formula; symmetry; method; remark; result
Ti3V2WRh3Ga3; Imm2; MACE-MPA-0 (machine-learned potential); -; "G_VRH 86.94 GPa; E_Hill 227.8 GPa; maximum zone-centre vibrational frequency of the computational cell 271.8 cm^-1; ΔE_mix vs. F-43m TiVRhGa and F-43m TiWRhGa -3.169 meV/atom; ν_VRH 0.310; vL (polycrystal) 5.899 km s⁻¹"
Cd2Hg2SSe2Te; C2; Stillinger-Weber (force field); -; "G_VRH 23.69 GPa; E_Hill 61.76 GPa; maximum zone-centre vibrational frequency of the computational cell 338.5 cm^-1; ΔE_mix vs. I-42m Cd4SSe2Te and I-42m Hg4SSe2Te -0.385 meV/atom; ν_VRH 0.304; vL (polycrystal) 3.497 km s⁻¹"
LaGaF6; R-3; SevenNet-l3i5 (machine-learned potential); doubtful; "G_VRH 28.89 GPa; E_Hill 77.77 GPa; elastic tensor component C11 123.7 GPa; elastic tensor component C12 52.18 GPa; elastic tensor component C13 76.84 GPa; elastic tensor component C33 99.10 GPa"
BaAg2Te2; I4/mmm; r²SCAN; -; "G_VRH 14.91 GPa; E_Hill 40.08 GPa; elastic tensor component C11 76.48 GPa; elastic tensor component C12 19.03 GPa; elastic tensor component C13 30.04 GPa"
Hg3Zn5S7Se; P3m1; PET-MAD-S 1.6 (machine-learned potential); -; "G_VRH 22.78 GPa; E_Hill 61.12 GPa; elastic tensor component C11 92.24 GPa; elastic tensor component C12 48.96 GPa; elastic tensor component C13 43.49 GPa; elastic tensor component C33 125.7 GPa"
scheelite-type zirconium orthogermanate; -; GGA-PBEsol; -; "G_VRH 91.56 GPa; E_Hill 241.7 GPa; elastic tensor component C11 407.7 GPa; elastic tensor component C12 174.8 GPa; elastic tensor component C13 137.2 GPa; elastic tensor component C33 322.6 GPa"
AgSbF4; P4/mmm; SevenNet-l3i5 (machine-learned potential); -; "G_VRH 18.06 GPa; E_Hill 49.68 GPa; elastic tensor component C11 115.4 GPa; elastic tensor component C12 60.62 GPa; elastic tensor component C13 40.90 GPa; elastic tensor component C33 92.38 GPa"
Hg3S2Se; Imm2; GGA-PBEsol; -; "G_VRH 15.21 GPa; E_Hill 41.90 GPa; ν_VRH 0.378; vL (polycrystal) 3.152 km s⁻¹; isotropic aggregate VS 1.397 km s⁻¹; θD from elastic constants 157.5 K"
Ti4AlO2S; P-6m2; MACE-MPA-0 (machine-learned potential); doubtful: it relaxed to a cell whose proportions differ from the given one's by over 8%; "G_VRH 67.84 GPa; E_Hill 177.6 GPa; elastic tensor component C11 216.1 GPa; elastic tensor component C12 101.7 GPa; elastic tensor component C13 131.2 GPa; elastic tensor component C33 246.4 GPa"
HgGa4Sb4Te; R3m; GGA-PBEsol; -; "G_VRH 26.04 GPa; E_Hill 66.37 GPa; elastic tensor component C11 85.96 GPa; elastic tensor component C12 29.93 GPa; elastic tensor component C13 28.05 GPa; elastic tensor component C33 98.45 GPa"
B5N2PAs2; R3m; PET-OMAD-S (machine-learned potential); -; "G_VRH 86.94 GPa; E_Hill 225.3 GPa; elastic tensor component C11 264.5 GPa; elastic tensor component C12 177.6 GPa; elastic tensor component C13 71.14 GPa; elastic tensor component C33 496.9 GPa"
Mg2NbPd3; P4/mmm; MACE-MPA-0 (machine-learned potential); -; "G_VRH 53.58 GPa; E_Hill 139.7 GPa; elastic tensor component C11 188.2 GPa; elastic tensor component C12 71.47 GPa; elastic tensor component C13 96.76 GPa; elastic tensor component C33 158.4 GPa"
Sn2TaSb3O12; P1; MACE-MPA-0 (machine-learned potential); -; "G_VRH 57.12 GPa; E_Hill 141.5 GPa; maximum zone-centre vibrational frequency of the computational cell 830.1 cm^-1; ΔE_mix vs. C2/c SnSb2O6 and C2/c SnTa2O6 -8.359 meV/atom; ν_VRH 0.239; vL (polycrystal) 5.014 km s⁻¹"
Hf3C2O; P-3m1; SevenNet-0 (machine-learned potential); -; "G_VRH 104.1 GPa; E_Hill 271.7 GPa; elastic tensor component C11 391.8 GPa; elastic tensor component C12 178.3 GPa; elastic tensor component C13 151.5 GPa; elastic tensor component C33 346.4 GPa"
BaCdCuAs2; I-4m2; PET-OMAD-S (machine-learned potential); -; "G_VRH 23.11 GPa; E_Hill 60.98 GPa; elastic tensor component C11 97.77 GPa; elastic tensor component C12 32.58 GPa; elastic tensor component C13 43.45 GPa; elastic tensor component C33 72.92 GPa"
BeLi2Br4; I-42m; GGA-PBEsol; -; "G_VRH 5.63 GPa; E_Hill 14.92 GPa; elastic tensor component C11 18.52 GPa; elastic tensor component C12 8.76 GPa; elastic tensor component C13 13.97 GPa"
Ge3S5Se; Cm; rVV10; -; "G_VRH 21.67 GPa; E_Hill 55.09 GPa; ν_VRH 0.272"
Cu6ZnAl; P-6m2; PET-OMAD-S (machine-learned potential); -; "G_VRH 53.52 GPa; E_Hill 142.2 GPa; elastic tensor component C11 215.5 GPa; elastic tensor component C12 116.0 GPa; elastic tensor component C13 82.70 GPa; elastic tensor component C33 247.4 GPa"
Ag5Zn; Pmmm; MACE-MPA-0 (machine-learned potential); -; "G_VRH 20.61 GPa; E_Hill 56.91 GPa; ν_VRH 0.381; vL (polycrystal) 3.344 km s⁻¹; isotropic aggregate VS 1.468 km s⁻¹; θD from elastic constants 190.0 K"
In2GaP2As; C2; PET-OMAD-S+D3(BJ) (machine-learned potential); -; "G_VRH 31.52 GPa; E_Hill 82.14 GPa; maximum zone-centre vibrational frequency of the computational cell 354.4 cm^-1; ΔE_mix vs. C222 Ga3P2As and C222 In3P2As 7.861 meV/atom; ν_VRH 0.303; HV (empirical estimate) 4.760 GPa"
Hg3Se2Te; P3m1; Stillinger-Weber (force field); -; "G_VRH 16.51 GPa; E_Hill 44.37 GPa; elastic tensor component C11 70.58 GPa; elastic tensor component C12 36.43 GPa; elastic tensor component C13 34.39 GPa; elastic tensor component C33 75.52 GPa"
AgZn2AlS2O2; Fmm2; SevenNet-l3i5+D3(BJ) (machine-learned potential); -; "G_VRH 21.94 GPa; E_Hill 60.37 GPa; maximum zone-centre vibrational frequency of the computational cell 692.3 cm^-1; ΔE_mix vs. I-42m AgZn2AlS4 and I-42m AgZn2AlO4 67.03 meV/atom; ν_VRH 0.376; vL (polycrystal) 4.829 km s⁻¹"
Rh10SnPb; C2/m; PET-OMAD-S (machine-learned potential); -; "G_VRH 103.8 GPa; E_Hill 270.2 GPa; maximum zone-centre vibrational frequency of the computational cell 232.3 cm^-1; ΔE_mix vs. Cmmm Rh5Sn and Cmmm Rh5Pb 3.040 meV/atom; ν_VRH 0.301; vL (polycrystal) 5.334 km s⁻¹"
strontium disilicide; P6_3/mmc; PET-OMat-S (machine-learned potential); -; "G_VRH 28.05 GPa; E_Hill 71.32 GPa; elastic tensor component C11 96.72 GPa; elastic tensor component C12 51.87 GPa; elastic tensor component C13 33.00 GPa; elastic tensor component C33 60.68 GPa"
BaTiAsPS8; P3; PET-OMAD-S+D3(BJ) (machine-learned potential); -; "G_VRH 30.26 GPa; E_Hill 72.97 GPa; maximum zone-centre vibrational frequency of the computational cell 584.8 cm^-1; ν_VRH 0.206; vL (polycrystal) 4.662 km s⁻¹; isotropic aggregate VS 2.837 km s⁻¹"
Ba2ZrTaO6; Fm-3m; SevenNet-0 (machine-learned potential); -; "G_VRH 73.06 GPa; E_Hill 188.8 GPa; elastic tensor component C11 282.1 GPa; elastic tensor component C12 85.55 GPa; elastic tensor component C44 59.81 GPa; ν_VRH 0.292"
SrAgGa; Imm2; PET-OMAD-S (machine-learned potential); -; "G_VRH 20.36 GPa; E_Hill 53.41 GPa; ν_VRH 0.312; vL (polycrystal) 3.455 km s⁻¹; isotropic aggregate VS 1.806 km s⁻¹; θD from elastic constants 210.0 K"
SrZn4Si3; P4/mmm; PET-OMat-S (machine-learned potential); -; "G_VRH 39.57 GPa; E_Hill 98.60 GPa; elastic tensor component C11 109.5 GPa; elastic tensor component C12 40.26 GPa; elastic tensor component C13 40.88 GPa; elastic tensor component C33 119.3 GPa"
AgHgPS4; Pc; PET-OMAD-S+D3(BJ) (machine-learned potential); -; "G_VRH 20.10 GPa; E_Hill 52.34 GPa; ν_VRH 0.302; vL (polycrystal) 3.575 km s⁻¹; isotropic aggregate VS 1.903 km s⁻¹; θD from elastic constants 233.2 K"
Na2In3Cl5; C2/m; PET-MAD-S 1.6 (machine-learned potential); -; "G_VRH 9.39 GPa; E_Hill 23.80 GPa; maximum zone-centre vibrational frequency of the computational cell 198.8 cm^-1; ν_VRH 0.268; vL (polycrystal) 2.935 km s⁻¹; isotropic aggregate VS 1.653 km s⁻¹"
Hg5S4Te; R3m; MACE-MPA-0+D3(BJ) (machine-learned potential); -; "G_VRH 10.56 GPa; E_Hill 29.54 GPa; elastic tensor component C11 63.59 GPa; elastic tensor component C12 42.88 GPa; elastic tensor component C13 36.83 GPa; elastic tensor component C33 79.02 GPa"
Nb3Mo3NiAl; Pmm2; PET-OMat-S (machine-learned potential); -; "G_VRH 75.51 GPa; E_Hill 199.5 GPa; ν_VRH 0.321; vL (polycrystal) 5.824 km s⁻¹; isotropic aggregate VS 2.990 km s⁻¹; θD from elastic constants 395.4 K"